Computed values

Q: What does rev-vdW-DF2 give for Si2 adsorbed on Al/Ni-terminated NiAl(110)?
A: The net adsorbate charge (Bader partitioning of the electron density) is -0.50 e, the Δφ on adsorption at 0.94 nm² per adsorbate is 0.15 eV and the maximum harmonic vibrational wavenumber of the adsorbate is 293 cm⁻¹.

Q: What does DLPNO-CCSD(T)/CBS//B3LYP-D4 plus ωB97M-V/SMD solvation give for CH3COOH + Sn(OH)2(CH3)(OSn(OH)2(CH3)) → Sn(OH)2(CH3)(OC(O)(CH3)) + Sn(OH)3(CH3) (aqueous phase) (undissociated molecules at 1 mol/L in pure water, no explicit solvent) (remark: checked against only a few measurements)?
A: The ΔG of reaction (25 °C) is -10.4 kJ/mol.

Task: estimate the optB88-vdW//PBE0-D3(BJ) result for the gas-phase reaction ZrI3 → ZrI2 + I (remark: not checked against measurements; a ground state's spin is unsure).
Answer: reaction enthalpy ΔrH at T = 298 K 364.0 kJ/mol

Task: estimate the r²SCAN+rVV10 result for the reaction O-H* + MoO2Cl2 → O-MoO2Cl* + HCl at a full inhibitor layer of aniline (bound by aniline + OH* → C6H6N* + H2O; 4.2 per nm²) on amorphous HfO2 surface with an OH density of 6.7 nm⁻² (1.19 nm² cell) (remark: not checked against measurements; one patch of a glass that a learned potential made).
Answer: net reaction energy with reactants and products at infinite separation 0.06 eV

Q: What does RPBE//r²SCAN+rVV10 give for the etch step (*Si)2SiBr2 + Br(g) → (*Si)SiBr3 + *Si• (Br• breaking the Si-Si back bond; once the site has reacted with 1 Br2) on (2×1) Si(100) with Br on every dimer atom, one each (1.18 nm² cell) (remark: not checked against measurements; includes the strain of a crowded layer; its electronic state is in doubt; one ligand starts as a bridge to another atom; other bonds change too; without the halogen atom's spin-orbit coupling)?
A: The E_ads before reaction (negative = bound) is -0.15 eV.

Q: What does r²SCAN-D4//ωB97X-D3(BJ) give for ion-pair production in the gas phase (e + SiH3(NC4H8) → SiH2(NC4H8)⁺ + H⁻ + e) (ligand: pyrrolidino) (remark: not checked against measurements)?
A: The thermochemical threshold at 0 K is 9.15 eV.

Q: What does LAK ΔSCF on r²SCAN geometries give for an O atom (neighbours Ga at 1.86 Å (which has 4 O), Ga at 1.96 Å (5 O), In at 2.24 Å (6 O), Ga at 2.33 Å (5 O)) in amorphous In-Ga-Zn-O (In:Ga:Zn = 2:1:3) (defect-free, quenched sample 1) (remark: not checked against measurements; a learned potential made the glass)?
A: The O 1s chemical shift in binding energy, referenced to the average of all O sites in the defect-free film is 0.49 eV.

Task: estimate the a collision-limit estimate on CCSD(T)//PBE0-D3(BJ) result for the gas-phase reaction Si(iPr)4 → Si(iPr)3 + iPr (remark: not checked against measurements).
Answer: log10 k∞ (s⁻¹), upper bound, 200 °C -16.3, log10 k∞ (s⁻¹), upper bound, 300 °C -9.7 and log10 k∞ (s⁻¹), upper bound, 400 °C -5.1

Task: estimate the r2SCAN result for an O atom (bonded to 1 In and 2 Ga; 2.86 Å from the defect) at an O vacancy holding one H (charge -1; as H on metal; the missing O was bonded to 2 In, 1 Ga and 1 Zn; nearest metals In at 1.5 Å, In at 1.8 Å, In at 2.6 Å, In at 2.8 Å and Ga at 3.4 Å) in amorphous In-Ga-Zn-O (In:Ga:Zn = 2:3:1) (remark: not checked against measurements; a learned potential made the glass; metals trap two of the electrons, and in HSE06 such forms are almost never as stable as charge +1; without the cell's charged background, about 0.2 eV higher per unit of positive charge; with the core hole its sign may differ).
Answer: initial-state ΔBE(O 1s) vs. the O mean in the defect-free film 0.01 eV and defect-induced initial-state shift in the O 1s binding energy of the same atom -0.53 eV

Task: estimate the scalar-relativistic ωB97M-V result for the isolated neutral Co–Te diatomic system (lowest electronic state found, head-on collision, by centre-of-mass energy) (remark: not checked against measurements).
Answer: minimum internuclear distance at a collision energy of 1000 eV 0.622 Å and minimum internuclear distance at a collision energy of 3000 eV 0.4479 Å

Q: What does rev-vdW-DF2 give for pseudomorphic Ni on TiN(111) with a full monolayer of O on the next N sites (remark: the same calculation in r2SCAN+rVV10 missed its lab check on wetting; an idealized termination)?
A: The wetting energy per atom for monolayer 1 (relative to unstrained bulk metal, negative if wetting is favorable) is 1.75 eV, the formation energy per atom of monolayer 2 relative to the unstrained bulk metal is 0.26 eV, the formation energy per atom of monolayer 3 relative to the unstrained bulk metal is 0.52 eV and the γ(1 ML/substrate) − γ(bare substrate), with μ_metal = E_bulk is 3.63 J m-2.

Task: estimate the B2GP-PLYP-D3(BJ)//ωB97X-D3(BJ) result for Cl⁺ fragment ion production via e⁻ + LuCl3 → LuCl2 + Cl⁺ + 2e⁻ in the gas phase (remark: not checked against measurements).
Answer: thermochemical threshold at 0 K 18.01 eV

Q: What does LDA on r²SCAN+rVV10 geometries give for a freestanding (100)-oriented antipolar Pbca ZrO2 thin film with a thickness of 6 cation layers (indexed on a 10.1 × 5.3 × 5.1 Å cell, with 2 HCl taken up on each face per 27 Å² cell) (remark: not checked against measurements; sensitive to the arrangement of H)?
A: The abs(E_vac(top face) − E_vac(bottom face)) is 0.00 eV.

Q: What does transition-state theory on ωB97M-V//r²SCAN+rVV10 give for B2H6 adsorbed on model SiOCH: methylated a-SiO2, 2.8 Si-CH3 nm⁻², 1.4 OH nm⁻² (1.45 nm² cell) (remark: not checked against measurements; one patch of a glass that a learned potential made; the slab may have a lower form)?
A: The Arrhenius desorption activation energy of the intact molecule at 250 °C is 0.33 eV, the common logarithm of k_des in s⁻¹ for the molecularly adsorbed species leaving intact at 150 °C is 10.8, the common logarithm of k_des in s⁻¹ for the molecularly adsorbed species leaving intact at 250 °C is 11.6, the common logarithm of k_des in s⁻¹ for the molecularly adsorbed species leaving intact at 350 °C is 12.1 and the common logarithm of k_des in s⁻¹ for the molecularly adsorbed species leaving intact at 450 °C is 12.4.

Q: What does HSE06 (partly with r²SCAN force constants) + T-matrix and Boltzmann transport give for the point defect As_O in beta-gallium oxide (threefold (two tetrahedral Ga neighbors) O site, charge -1, As relaxed off the site, no free-carrier scattering, 1e20 defects/cm³, axes b < c < a) (remark: the same calculation in r2SCAN missed its lab check on dopants that give free carriers; the defect's scattering is probably a little low)?
A: The lattice contribution to the thermal conductivity parallel to a at room temperature is 9.76 W/m·K, the κL along b at room temperature is 14.4 W/m·K and the κ_lat normal to the ab plane at room temperature is 12.8 W/m·K.

Task: estimate the ωB97X-D3(BJ) result for the activated complex in the gas-phase protolytic reaction between SiCl(CH3)3 and CH3OH that yields SiCl(CH3)2(OCH3) and CH4 (singlet path).
Answer: absolute value of the imaginary frequency 1080 cm⁻¹ and Hirshfeld partial charge summed over the first reactant's atoms -0.15 e

Q: What does PBE0-D3(BJ) give for the gas-phase reaction SeH(OiPr) → SeH(OH) + propene?
A: The transition-state imaginary wavenumber (magnitude) is 1458 cm⁻¹, the breaking C-H bond length in the transition state is 1.333 Å, the breaking O-C bond length in the transition state is 2.038 Å and the transition-state O-H bond length (bond being formed) is 1.288 Å.

Q: What does B3LYP-D4/C-PCM give for the fifth transition state in the aqueous cleavage of the Si-O bond of SiF3-OSiF3 (a cluster model of SiO2) by HF2⁻ (3 further explicit waters, etchant at 1 mol/L, associative path; at this point: Si-O breaks and H transfer)?
A: The interatomic distance r(Si-O) for the bond to the departing group is 3.039 Å and the absolute value of the imaginary frequency is 53 cm⁻¹.

Q: What does rev-vdW-DF2 give for ring-C5 adsorbed on Mo(321) (ring-C5: a ring of bare carbon atoms) (remark: this method missed its lab check)?
A: The formation energy with CH4(g) and H2(g) as reference states is 7.25 eV.

Q: What does r²SCAN+rVV10//PBE0-D3(BJ) give for the gas-phase reaction CHCCHCCF2 → CHCCCCF2 + H?
A: The reaction enthalpy ΔrH at T = 298 K is 305.0 kJ/mol.

Task: estimate the HSE06-D3//r²SCAN+rVV10 result for acetic acid adsorbed on fluorinated α-Al2O3(0001), with 15.3 bridging F per nm² (coverage 0.73 per nm², intact) (remark: not checked against measurements).
Answer: adsorption energy, defined as E(adsorbate/surface) − E(surface) − E(free adsorbate) -0.31 eV

Q: What does r²SCAN+rVV10 give for a 2-atom Ag cluster on Ir(111) (lowest form found, unreacted with the surface) (remark: this method missed its lab check)?
A: The Eb/n relative to isolated adatoms (positive = attractive) is 0.05 eV, the detachment energy of one atom to an isolated adatom is 0.09 eV, the formation energy per atom with respect to bulk metal is 0.17 eV and the per-atom atomisation energy of the adsorbed cluster into gas-phase atoms, leaving the clean slab is 3.01 eV.

Task: estimate the r2SCAN result for wurtzite-type AlN with lanthanum substituted on 33.3% of the cation sites ((0001) film at +3% biaxial strain, one quasi-random Al32La16N48 cell) (remark: not checked against measurements).
Answer: lattice parameter a 3.488 Å and unit-cell dimension along the c axis 5.268 Å

Q: What does r²SCAN-D4//ωB97X-D3(BJ) give for the Ru(OH) + F channel of gas-phase RuF(OH) dissociation (remark: not checked against measurements)?
A: The dissociation energy at 0 K is 5.30 eV.

Task: estimate the rev-vdW-DF2 result for the elementary step CCHCHCCO* + * → CCHCHC* + CO* on Rh(211).
Answer: C–C distance at the transition state (breaking bond) 1.67 Å, abs(ν_imag) at the TS, rigid slab 336 cm⁻¹, net QTAIM charge on the adsorbate in the transition state -0.91 e and zero-point energy correction to the forward activation energy -0.07 eV

Q: What does DD-PBE0 on HSE06 geometries give for the point defect N_i in beta-silicon nitride [No. 176] (charge +2, spin 1/2, about Cs symmetry, nucleus: N with 1 N at 1.17 Å and 1 Si at 1.74 Å, part of the defect and with the most spin)?
A: The ¹⁴N isotropic hyperfine coupling constant is 30.5 MHz, the ¹⁴N anisotropic hyperfine constant b (A∥ = a + 2b) is 33.7 MHz, the ¹⁴N quadrupole coupling constant e²qQ/h is 4.37 MHz and the spin density integrated over the atom's Voronoi cell is 0.595 electrons.

Task: estimate the HSE06 on r²SCAN geometries result for an O atom (bonded to 3 In and 1 Zn; 3.74 Å from the defect) at an O vacancy holding one H (charge +1; as H on metal; the missing O was bonded to 3 In; nearest metals In at 2.1 Å, In at 2.3 Å, In at 2.6 Å, In at 2.9 Å and In at 3.3 Å) in amorphous In-Ga-Zn-O (In:Ga:Zn = 5:1:6) (remark: such values missed their lab check; a learned potential made the glass; the sign means little, as η is near 1).
Answer: ¹⁷O QCC (C_Q) -2.14 MHz

Task: estimate the r2SCAN result for an O atom (bonded to 1 Ga and 3 Zn; 3.49 Å from the defect) at an O vacancy holding one H (charge -1; as H on metal; the missing O was bonded to 2 Ga and 2 Zn; nearest metals Zn at 1.9 Å, Ga at 2.1 Å, Ga at 2.1 Å, Zn at 2.2 Å and Zn at 3.2 Å) in amorphous Ga-Zn oxide (Ga:Zn = 1:1) (remark: such values missed their lab check; a learned potential made the glass; metals trap two of the electrons, and in HSE06 such forms are almost never as stable as charge +1).
Answer: ¹⁷O QCC (C_Q) -2.12 MHz and ηQ 0.77

Task: estimate the r²SCAN with HSE06 band edges result for interstitial Mo in cubic Y2O3 [Ia-3] (with the pure elements as reservoirs) (remark: a lower state may be missing; an unsure finite-size correction; not checked against measurements).
Answer: midgap formation energy 3.42 eV and preferred defect charge q with the electron chemical potential at mid-gap 3 e

Q: What does r2SCAN give for Ta at the Σ9 (221)[1-10] symmetric tilt grain boundary in fcc Cu (substituting on the most open Cu site, one solute atom per 0.77 nm²) (remark: this method missed its lab check)?
A: The impurity segregation energy with respect to the substitutional position in bulk Cu (negative = attractive) is -0.31 eV.

Q: What does ωB97X-D3(BJ) give for gaseous SnHBr2⁺ (singlet, cation of: dibromohydridotin)?
A: The zero-point vibrational energy (ZPVE) is 0.230 eV.

Q: What does RPBE on rescaled rev-vdW-DF2 geometries give for F substituting for one Ru atom 3.9 Å beneath the stepped Ru(10-15) surface (remark: the same calculation in rev-vdW-DF2 missed its lab check on pure metals)?
A: The E_f(F_Ru) vs. HF(g) − 0.5 H2(g) and solid Ru is 4.66 eV.